rev-vdW-DF2 gives Ru(dmbd)(CO)3 adsorbed on Al/Ru-terminated RuAl(110) (dmbd: 2,3-dimethylbutadiene) (remark: some starts fell apart, so it may be short-lived) an adsorption zero-point energy difference, adsorbed minus free state of -0.1 eV, a Bader net charge Q_ads of -1.93 e, a change in work function due to adsorption of one adsorbate per 1.77 nm² of -0.34 eV and an upper end of the adsorbate's harmonic vibrational spectrum of 3129 1/cm.